DFT results

Crystal; Symmetry; System; Theory; Formation energy from the elements [eV per atom]; experimental value
Sn₀.₄₈₅Ti₀.₅₁₅Se₂; No. 164; chemically disordered alloy; r2SCAN+rVV10; -0.84; -
Ru₀.₂₅Re₀.₇₅; No. 194; chemically disordered alloy; DFT (r2SCAN); -0.04; -
(Lu₀.₉Bi₀.₁)₂Sn₂O₇; No. 227; chemically disordered alloy; DFT (r2SCAN); -2.67; -
Si0.933Ir0.067C; F-43m; random alloy; DFT (r2SCAN); -0.16; -
PdTe₀.₇₅Sb₀.₂₅; No. 194; chemically disordered alloy; DFT (r2SCAN); -0.37; -
Ca₂Ni₀.₅Co₀.₅WO₆; No. 14; chemically disordered alloy; r2SCAN+U; -2.63; -
Ca0.625Sr0.375V4O9; P4/n; random alloy; r2SCAN+U; -2.65; -
Ba2Hg; I4/mmm; -; r2SCAN+rVV10; -0.44; -
Ag2FeF6; C2/m; -; DFT (r2SCAN); -1.85; -
V₀.₂₃₃Ni₀.₇₆₇B; No. 63; chemically disordered alloy; DFT (r2SCAN); -0.34; -
rhombohedral Ca₂N; No. 166; -; r2SCAN+rVV10; -0.93; -
Ti₃Al₀.₂₅Ge₀.₇₅C₂; No. 194; chemically disordered alloy; DFT (r2SCAN); -0.94; -
monoclinic SrNb₂O₆; -; -; DFT (r2SCAN); -3.13; -
hexagonal BaFe₄O₇; No. 176; -; r2SCAN+U; -1.99; -
ZnWO4; C2/c; -; r2SCAN+rVV10; -2.12; ZnWO4 (P2/c): formation enthalpy = -293 kcal/mol (298 K)
GaTeS (63.6% S); No. 194; chemically disordered alloy; r2SCAN+rVV10; -0.61; -